Computed values

r2SCAN run on Ac2MgRuO6 in Fm-3m finished: saturation magnetic polarisation Js = 0.18 T